{"compound": "monoclinic HfO₂", "space_group": "P2₁/c, #14", "system": "Ti-for-Hf substitution (TiHf), spin magnetic moments of 1 and 2 μB in charge states -1 and -2, respectively", "method": "DD-r2SCAN + one-dimensional multiphonon theory with HSE06 coupling", "remark": "such values missed their lab check badly, and real capture can be far faster", "electron capture cross section by direct multiphonon emission at 300 K for the defect in charge state -1 [cm²]": 1.8e-16}
{"compound": "beta-Si₃N₄", "system": "Sn-for-Si substitution (SnSi), spin magnetic moments of 1 and 0 μB in charge states -1 and -2, respectively", "method": "r2SCAN + one-dimensional multiphonon theory with HSE06 coupling", "remark": "one charge is never the lowest (negative U); it has rearranged away from the named sites; one vibration describes it poorly; other routes probably dominate; such values missed their lab check badly, and real capture can be far faster", "hole trapping cross-section at 300 K, direct multiphonon mechanism, trap charge -2 before capture [cm²]": 1.5e-19}
{"compound": "Si", "system": "Pt–Na complex (Pt_Si–Naᵢ), spin magnetic moments of 1 and 0 μB in charge states +2 and +1, respectively", "method": "DD-r2SCAN + one-dimensional multiphonon theory with HSE06 coupling", "remark": "the spin is unsure; the pair isn't bound at some charges; the carrier changes its orbital on the way; such values missed their lab check badly, and real capture can be far faster", "hole trapping cross-section at 300 K, direct multiphonon mechanism, trap charge +1 before capture [cm²]": 1.6e-16}
{"compound": "4H-SiC", "system": "B–vacancy complex (BSi–VC), at the hexagonal C site and the quasi-cubic Si site, total magnetic moment 0 μB (charge +1) and 1 μB (charge 0), metastable state of charge +1", "method": "DD-r2SCAN + one-dimensional multiphonon theory with HSE06 coupling", "remark": "from an extrapolated curve; other routes probably dominate; such values missed their lab check badly, and real capture can be far faster", "electron capture cross section by direct multiphonon emission at 300 K for the defect in charge state +1 [cm²]": 1.3e-16}
{"compound": "Ga1 N1", "system": "Si-for-N substitution (SiN), spin magnetic moments of 1 and 0 μB in charge states 0 and -1, respectively", "method": "DD-r2SCAN + one-dimensional multiphonon theory with HSE06 coupling", "remark": "from an extrapolated curve; other routes probably dominate; such values missed their lab check badly, and real capture can be far faster", "hole trapping cross-section at 300 K, direct multiphonon mechanism, trap charge -1 before capture [cm²]": 9.3e-22}
{"compound": "Ga1 In1 O4 Zn1", "space_group": "P2/m, #10", "system": "Re-for-Ga substitution (ReGa), ordered-cation model, N↑ − N↓ equivalent to 2 μB at q = +2 and 3 μB at q = +1", "method": "DD-r2SCAN + one-dimensional multiphonon theory with HSE06 coupling", "remark": "from an extrapolated curve; other routes probably dominate; such values missed their lab check badly, and real capture can be far faster", "electron capture cross section by direct multiphonon emission at 300 K for the defect in charge state +2 [cm²]": 8.1e-14}
{"compound": "alpha-quartz SiO₂", "space_group": "P3₂21, #154", "system": "Ga-for-Si substitution (GaSi), total spin moment of 2 μB in the +1 charge state and 1 μB in the 0 charge state, with a metastable structure in the 0 charge state", "method": "DD-r2SCAN + one-dimensional multiphonon theory with HSE06 coupling", "remark": "from an extrapolated curve; such values missed their lab check badly, and real capture can be far faster", "hole trapping cross-section at 300 K, direct multiphonon mechanism, trap charge 0 before capture [cm²]": 5.6e-15}